r2SCAN predicts that La<sub>2</sub>PtCu<sub>5</sub> (Cmcm, No. 63) has an average Bader volume per La atom of 21.0 Å3, an average Bader volume per Pt atom of 27.5 Å3 and an average Bader volume per Cu atom of 15.5 Å3. r2SCAN+rVV10 gives PbN2S2 (P212121) an average Bader volume per Pb atom of 25.0 Å3, an average Bader volume per N atom of 15.1 Å3 and an average Bader volume per S atom of 21.5 Å3. r2SCAN gives ZrAgZn<sub>17</sub> (R3m, No. 160) an average Bader volume per Zr atom of 16.6 Å3, an average Bader volume per Ag atom of 20.3 Å3 and an average Bader volume per Zn atom of 14.6 Å3. r2SCAN predicts that MnCoAlB2 (Amm2) has an average Bader volume per Mn atom of 11.0 Å3, an average Bader volume per Co atom of 11.7 Å3, an average Bader volume per Al atom of 6.4 Å3 and an average Bader volume per B atom of 8.4 Å3. r2SCAN predicts that YAg<sub>3</sub> (Pmmn, No. 59) has an average Bader volume per Y atom of 15.3 Å3 and an average Bader volume per Ag atom of 21.7 Å3. r2SCAN gives Ca<sub>4</sub>Cd<sub>3</sub>In (I4/mmm, No. 139) an average Bader volume per Ca atom of 15.8 Å3, an average Bader volume per Cd atom of 38.9 Å3 and an average Bader volume per In atom of 43.3 Å3. r2SCAN predicts that Sr<sub>2</sub>CaPd<sub>7</sub>Pt<sub>2</sub> (R-3m, No. 166) has an average Bader volume per Sr atom of 17.5 Å3, an average Bader volume per Ca atom of 13.8 Å3, an average Bader volume per Pd atom of 19.8 Å3 and an average Bader volume per Pt atom of 20.8 Å3. r2SCAN gives Ca<sub>2</sub>PdAu<sub>3</sub>Ga<sub>4</sub> (P-4m2, No. 115) an average Bader volume per Ca atom of 14.3 Å3, an average Bader volume per Pd atom of 21.7 Å3, an average Bader volume per Au atom of 27.2 Å3 and an average Bader volume per Ga atom of 16.5 Å3. r2SCAN+rVV10 predicts that C<sub>7</sub>H<sub>8</sub>O<sub>9</sub>PbS (P-1, No. 2) has an average Bader volume per Pb atom of 21.9 Å3, an average Bader volume per H atom of 2.7 Å3, an average Bader volume per C atom of 8.7 Å3, an average Bader volume per O atom of 16.1 Å3 and an average Bader volume per S atom of 5.2 Å3. r2SCAN predicts that ordered Sr<sub>0.25</sub>Ca<sub>0.75</sub>Ag (Pmm2, No. 25) has an average Bader volume per Sr atom of 22.1 Å3, an average Bader volume per Ca atom of 16.7 Å3 and an average Bader volume per Ag atom of 38.0 Å3. r2SCAN predicts that Pd<sub>2</sub>Cu<sub>5</sub>Ag<sub>2</sub> (C2/m, No. 12) has an average Bader volume per Pd atom of 16.2 Å3, an average Bader volume per Cu atom of 11.7 Å3 and an average Bader volume per Ag atom of 15.4 Å3. r2SCAN gives CaTcIrSi<sub>2</sub> (I-4m2, No. 119) an average Bader volume per Ca atom of 12.8 Å3, an average Bader volume per Tc atom of 19.6 Å3, an average Bader volume per Ir atom of 24.1 Å3 and an average Bader volume per Si atom of 14.6 Å3. r2SCAN+U+rVV10 gives BiCrO4 (P2/c) an average Bader volume per Bi atom of 16.9 Å3, an average Bader volume per Cr atom of 7.9 Å3 and an average Bader volume per O atom of 15.4 Å3. r2SCAN predicts that FeCoP (P4/nmm) has an average Bader volume per Fe atom of 10.4 Å3, an average Bader volume per Co atom of 9.4 Å3 and an average Bader volume per P atom of 13.8 Å3. r2SCAN+U predicts that Ag<sub>2</sub>Ni<sub>2</sub>O<sub>5</sub> (Fmmm, No. 69) has an average Bader volume per Ag atom of 14.5 Å3, an average Bader volume per Ni atom of 8.5 Å3 and an average Bader volume per O atom of 10.7 Å3. r2SCAN predicts that Mg<sub>2</sub>Pd<sub>5</sub>P (Pbam, No. 55) has an average Bader volume per Mg atom of 5.2 Å3, an average Bader volume per Pd atom of 18.5 Å3 and an average Bader volume per P atom of 14.3 Å3. r2SCAN predicts that AgIrO<sub>4</sub> (P-1, No. 2) has an average Bader volume per Ag atom of 14.7 Å3, an average Bader volume per Ir atom of 10.9 Å3 and an average Bader volume per O atom of 12.0 Å3. r2SCAN gives Zn2(HPO3)2·5H2O (P-1) an average Bader volume per Zn atom of 9.5 Å3, an average Bader volume per H atom of 3.5 Å3, an average Bader volume per P atom of 3.8 Å3 and an average Bader volume per O atom of 17.4 Å3. r2SCAN predicts that ordered V<sub>3</sub>Ga<sub>0.5</sub>Al<sub>0.5</sub> (Amm2, No. 38) has an average Bader volume per V atom of 12.9 Å3, an average Bader volume per Ga atom of 17.4 Å3 and an average Bader volume per Al atom of 14.8 Å3. r2SCAN gives Ti<sub>11</sub>Co<sub>4</sub>Al<sub>9</sub> (Cmmm, No. 65) an average Bader volume per Ti atom of 11.7 Å3, an average Bader volume per Co atom of 19.4 Å3 and an average Bader volume per Al atom of 17.3 Å3. r2SCAN gives KSn4(PO4)3 (R3c) an average Bader volume per K atom of 17.6 Å3, an average Bader volume per Sn atom of 27.7 Å3, an average Bader volume per P atom of 2.8 Å3 and an average Bader volume per O atom of 17.0 Å3. r2SCAN+rVV10 predicts that C<sub>12</sub>H<sub>18</sub>N<sub>2</sub>O<sub>2</sub> (C2/c, No. 15) has an average Bader volume per C atom of 8.8 Å3, an average Bader volume per H atom of 5.8 Å3, an average Bader volume per O atom of 17.0 Å3 and an average Bader volume per N atom of 9.7 Å3. r2SCAN predicts that NdRhSn (P-62m, No. 189) has an average Bader volume per Nd atom of 19.7 Å3, an average Bader volume per Rh atom of 23.5 Å3 and an average Bader volume per Sn atom of 23.5 Å3. r2SCAN predicts that full-Heusler Fe<sub>2</sub>CrSi has an average Bader volume per Fe atom of 11.2 Å3, an average Bader volume per Cr atom of 8.9 Å3 and an average Bader volume per Si atom of 11.5 Å3.